We ran DFT-r2SCAN on Ir3Fe(321) (I-43m, No. 217) and found that its E_surf is 2.7 J m⁻².